First-principles data

Compound & Space group & System & Functional & Result \\
\hline
IrMnY & Imma & - & DFT-r2SCAN & ΔE for the lowest-energy site swap of two unlike atoms 0.62 eV \\
N$_3$Nb$_2$ & Pnma & neutral nitrogen monovacancy (V$_{\mathrm{N}}$) & DFT-r2SCAN & total magnetic moment difference (cell with one vacancy minus perfect cell) 0.00 μB \\
Co$_3$Mn & Fm$\bar{3}$m & - & DFT-r2SCAN & bulk modulus 186 GPa \\
AsF$_5$Tl$_2$ & Cm & - & r2SCAN+rVV10 & mean atomic volume 17 Å^3/atom \\
B32 InLi & - & - & DFT-r2SCAN & E$_f$ -0.4 eV/atom \\
MgZnSeS & R3m & - & DFT-HSE06 & calculated E$_{gap}$ 3.0 eV \\
GeO & P2$_1$2$_1$2$_1$ & - & DFT-HSE06 & magnetic moment per atom 0.0 μB/atom \\
Ge$_2$InNaO$_6$ pyroxene(11$\bar{1}$) surface & - & - & DFT-r2SCAN & specific surface energy 1.0 J m-2 \\